Formula  Space group  Functional  Result
triclinic ordered Ti2Ta0.5Nb0.5  P-1, no. 2  r²SCAN  mean Bader basin volume (Ti) 14.1 Å³; mean Bader basin volume (Ta) 26.3 Å³; mean Bader basin volume (Nb) 22.1 Å³
rhombohedral Mn4TaZr  R3m, no. 160  r²SCAN  mean Bader basin volume (Zr) 14.4 Å³; mean Bader basin volume (Ta) 19.0 Å³; mean Bader basin volume (Mn) 14.8 Å³
InGeSe3  P-31m  r2SCAN+rVV10  mean Bader basin volume (In) 17.3 Å³; mean Bader basin volume (Ge) 16.3 Å³; mean Bader basin volume (Se) 31.5 Å³
cubic Ru7Np4Ge6  Im-3m, no. 229  r²SCAN  mean Bader basin volume (Np) 18.3 Å³; mean Bader basin volume (Ru) 17.0 Å³; mean Bader basin volume (Ge) 16.0 Å³
orthorhombic ScCuSrSeS2  Cmcm, no. 63  r²SCAN  mean Bader basin volume (Sr) 18.7 Å³; mean Bader basin volume (Cu) 12.9 Å³; mean Bader basin volume (Sc) 10.4 Å³; mean Bader basin volume (Se) 28.5 Å³; mean Bader basin volume (S) 28.6 Å³
tetragonal Ga2AuBaGe  I-4m2, no. 119  r²SCAN  mean Bader basin volume (Ba) 25.8 Å³; mean Bader basin volume (Au) 26.6 Å³; mean Bader basin volume (Ga) 19.3 Å³; mean Bader basin volume (Ge) 23.1 Å³
tetragonal BiZnAu6  P4/mmm, no. 123  r²SCAN  mean Bader basin volume (Au) 19.5 Å³; mean Bader basin volume (Zn) 11.6 Å³; mean Bader basin volume (Bi) 20.7 Å³
orthorhombic Mg6YLa5  Cmmm, no. 65  r²SCAN  mean Bader basin volume (La) 32.8 Å³; mean Bader basin volume (Y) 25.2 Å³; mean Bader basin volume (Mg) 30.3 Å³
tetragonal CrAcSrO4  I4mm, no. 107  r2SCAN+U  mean Bader basin volume (Sr) 16.1 Å³; mean Bader basin volume (Cr) 7.4 Å³; mean Bader basin volume (Ac) 20.7 Å³; mean Bader basin volume (O) 13.2 Å³
tetragonal BiSn2Sc5  I4/mcm, no. 140  r²SCAN  mean Bader basin volume (Sc) 14.8 Å³; mean Bader basin volume (Sn) 35.9 Å³; mean Bader basin volume (Bi) 42.4 Å³
hexagonal NbTh2B6C3  P6/mmm, no. 191  r²SCAN  mean Bader basin volume (Th) 18.0 Å³; mean Bader basin volume (Nb) 13.7 Å³; mean Bader basin volume (B) 7.4 Å³; mean Bader basin volume (C) 12.8 Å³
tetragonal Mo2Ti  I4/mmm, no. 139  r²SCAN  mean Bader basin volume (Ti) 10.6 Å³; mean Bader basin volume (Mo) 18.3 Å³
rhombohedral K4RbCs3Cl8  R-3m, no. 166  r2SCAN+rVV10  mean Bader basin volume (Cs) 38.6 Å³; mean Bader basin volume (Rb) 29.7 Å³; mean Bader basin volume (K) 21.9 Å³; mean Bader basin volume (Cl) 39.5 Å³
rhombohedral CuPt2Ba  R3m, no. 160  r²SCAN  mean Bader basin volume (Ba) 28.2 Å³; mean Bader basin volume (Pt) 24.8 Å³; mean Bader basin volume (Cu) 15.7 Å³
CsAcPdO3  C2/m  r²SCAN  mean Bader basin volume (Cs) 32.6 Å³; mean Bader basin volume (Pd) 17.6 Å³; mean Bader basin volume (Ac) 21.4 Å³; mean Bader basin volume (O) 13.9 Å³
tetragonal Rh5ScY2Si2  P4/mbm, no. 127  r²SCAN  mean Bader basin volume (Y) 14.0 Å³; mean Bader basin volume (Sc) 10.9 Å³; mean Bader basin volume (Rh) 21.3 Å³; mean Bader basin volume (Si) 11.0 Å³